First-principles data

formula, space group, system, method, remark, result, experiment
TiCr₂GaC₂, "P6₃/mmc, no. 194", "double counting: fixed, bands: r2scan, kelvin: 600", "r2SCAN+DMFT at 600 K with a fixed double counting, paramagnetic", -, PM-state E_gap (DMFT) 0.0 eV; largest long-lived local moment along one axis in paramagnetic DMFT 0.80 Bohr magnetons; largest single-axis instantaneous local moment from dynamical mean-field theory 2.09 Bohr magnetons, -
Ti₂Mn₄SnGe, "P4/mmm, no. 123", -, GGA-PBEsol, -, formation energy per atom -0.24 eV atom⁻¹, -
C₂₄H₂₀O₂N₈S₁₆, "P1̄, no. 2", (010) face, r2SCAN+rVV10, -, ionisation energy 4.15 eV, -
BaCo₄N₂, "P1̄, no. 2", -, r²SCAN, -, formation energy per atom -0.20 eV atom⁻¹, -
Ga₈C, "C2, no. 5", -, r²SCAN, -, theoretical density 5.74 g cm⁻³; ΔE vs. competing phases 34 meV atom⁻¹; cohesive energy 3.34 eV atom⁻¹; DOS at EF 0.14 per eV per atom, -
K₃SrNb₂Mo₂O₁₂, "C2/c, no. 15", -, r²SCAN, -, shear modulus μ 119 GPa; tensile modulus 297 GPa, -
BaAuGaSe₃, "Pccn, no. 56", -, r²SCAN, -, net spin moment 0.00 μ_B/atom, -
Co₃Ni₄Ge, "R3̄m, no. 166", (101̄1) face, r²SCAN, -, specific surface energy 1.84 J m⁻², -
Sr₄CoFeN₄, "Pnma, no. 62", -, r²SCAN, -, theoretical density 4.79 g cm⁻³; ΔE vs. competing phases 50 meV atom⁻¹; cohesive energy 4.26 eV atom⁻¹, -
La2Co3CuGe4, P-4m2, -, r²SCAN, -, bulk elastic modulus 104 GPa, -
LiBa4YIr2O12, R-3m, -, r²SCAN, -, theoretical density 7.19 g cm⁻³; ΔE vs. competing phases -37 meV atom⁻¹; cohesive energy 5.46 eV atom⁻¹, -
A15 W₃Si, -, -, r²SCAN, -, shear modulus μ 153 GPa; tensile modulus 392 GPa, -
CaCu₃O₄, "Pm3̄n, no. 223", -, r2SCAN+U, with a line 98% as strong at 510 cm⁻¹, position of the strongest infrared absorption line 403 cm^-1, -
ScNiAs, "F4̄3m, no. 216", -, r²SCAN, -, formation energy per atom -1.08 eV atom⁻¹, -
Al₂WO₆, "P4₂/mnm, no. 136", -, QSGW, -, theoretical energy gap 4.63 eV, -
GeRuSiO6, P21, -, r²SCAN, -, theoretical density 4.60 g cm⁻³; ΔE vs. competing phases 72 meV atom⁻¹; cohesive energy 5.48 eV atom⁻¹; DOS at EF 0.07 per eV per atom, -
PO₂F, "P2₁, no. 4", -, derived from diffusion Monte Carlo on cohesion (with LDA's fixed nodes) and from the RPA on formation and cohesion (on r2SCAN's orbitals), -, RPA underestimate of E_coh 0.34 eV atom⁻¹, -
Zn₃TiO₅, "Pca2₁, no. 29", -, r²SCAN, -, theoretical density 5.34 g cm⁻³; ΔE vs. competing phases 72 meV atom⁻¹; cohesive energy 4.72 eV atom⁻¹, -
SiS, "C2/c, no. 15", -, r2SCAN+rVV10, -, shear modulus μ 26 GPa; tensile modulus 63 GPa, -
ScCo₂Tl, "Pmma, no. 51", -, GGA-PBEsol, the magnetic order is undecided, net spin moment 0.55 μ_B/atom, -
Mn₂TiO₄, "Imma, no. 74", -, r2SCAN+U, -, net spin moment 0.00 μ_B/atom, "Mn2TiO4 (spinel, Fd-3m): saturation moment per atom 0.071 μB (4.2 K, saturation)"
BaAgSb, "I4₁md, no. 109", -, the RPA on formation and cohesion (on r2SCAN's orbitals), -, RPA energy of formation ΔEf -0.85 eV atom⁻¹; RPA cohesive energy 3.28 eV atom⁻¹, -
MnAl₂, "Immm, no. 71", (031) face, r²SCAN, -, E_vac − EF 4.42 eV, -
InNbTe₃, "Pnma, no. 62", -, r2SCAN+rVV10, -, mean atomic volume 28.8 Å^3/atom, -